1. Ba2ZrO4 (Pbam): r2SCAN shifted to the HSE06 gap long-wavelength refractive index 1.99, electronic part of the relative permittivity (ε_el) 3.95, optical constant n at 589 nm 2.03, double refraction at long wavelengths 0.045, double refraction for 589 nm light 0.050, Abbe number V_d 36
2. Na2AgSbCl6 (R3): r2SCAN+rVV10 shifted to the HSE06 gap long-wavelength refractive index 1.98, electronic part of the relative permittivity (ε_el) 3.93, optical constant n at 589 nm 2.07, double refraction at long wavelengths 0.010, double refraction for 589 nm light 0.014, Abbe number V_d 14